Simulation summary

Q: What does G0W0@HSE06 give for Ag₅Se₃Tl in P4/nbm, #125 (start: HSE06)?
A: The minimum direct energy gap Eg from HSE06-based G₀W₀ is 0.69 eV and the minimum direct gap minus fundamental gap (G0W0 on HSE06) is 0.24 eV.